[r2SCAN] orthorhombic Cu2CdGeTe2S2 (space group Fmm2): m*_h,a = 0.21 m₀, m_h* along c = 1.1 m₀, m*_h,b = 6.3 m₀
[r2SCAN] trigonal Hf2NbC3 (space group P-3m1) (remark: metallic, and in good metals electrons carry most of the heat): electronic thermal conductivity LσT at room temperature (Wiedemann–Franz) = 28 W/(m·K), B/G ratio = 1.29, speed of longitudinal sound waves = 6.99 km/s, transverse sound velocity = 4.31 km/s, average sound velocity = 4.76 km/s, θ_D = 618 K, minimum lattice thermal conductivity = 1.7 W/(m·K)
[r2SCAN] WIr2 (space group Cmcm): free-carrier plasma frequency = 5.73 eV, root-mean-square Fermi velocity = 5.56 ×10⁵ m/s, ρ_0λ product = 8.90 ×10⁻¹⁶ Ω m², minimum plasma frequency = 4.14 eV, largest principal plasma frequency = 7.14 eV, product of resistivity and electron mean free path along the most favourable axis = 5.93 ×10⁻¹⁶ Ω m²
[r2SCAN] hexagonal V4GeSiC2 (space group P-6m2): reflectivity for light of wavelength 450 nm = 44 %, reflectivity for light of wavelength 550 nm = 50 %, reflectivity for light of wavelength 633 nm = 54 %, reflectivity for light of wavelength 650 nm = 55 %